Simulation summary

1. Sc2Mg2Ag (space group I4/mmm): r2SCAN r2SCAN London penetration depth λ_L in the clean limit, including any SOC correction 57 nm, ξ_clean (r²SCAN, incl. spin-orbit coupling correction, if any) 3912 nm, product λ⟨ω²⟩ of EPC constant and mean square phonon frequency in r2SCAN, with any SOC correction 90 meV², r2SCAN logarithmically averaged phonon energy ħω_log, with the spin-orbit coupling correction if any 9.2 meV